DFT results

| compound | system | functional | remark | (2−/−) thermodynamic transition level below the conduction band edge [eV] | (2−/0) thermodynamic transition level above the valence band edge [eV] | (2−/−) thermodynamic transition level above the valence band edge [eV] |
|---|---|---|---|---|---|---|
| O_i in amorphous InGaZnO₄ with a low mass density of 4.75 g/cm³ | at a site where it rests at charge 0 as a peroxide ion, with O bonded to Ga at 1.90 Å, In at 2.28 Å, and O bonded to Zn at 2.15 Å, In at 2.25 Å, In at 2.26 Å | HSE06 (relaxed in HSE06) | a learned potential made the glass; not checked against measurements, and a related check on crystals missed; one site in one model; includes a lasting rearrangement of the glass | 1.54 | 1.49 | 1.10 |